monoclinic Hf₂Ru₅N₇ (#12) by PBE => density 11.02 g/cm³, mean distance to the nearest neighbour 2.120 Å, lattice constant a 9.521 Å, lattice constant b 3.207 Å, lattice constant c 9.549 Å, β of the conventional cell 96.84 °
rhombohedral MgZnS₂ (#160) by PBEsol => density 3.064 g/cm³, mean distance to the nearest neighbour 2.352 Å, lattice constant a 3.886 Å, lattice constant c 19.13 Å, mean distance from the Mg site to its 4 nearest neighbours 2.417 Å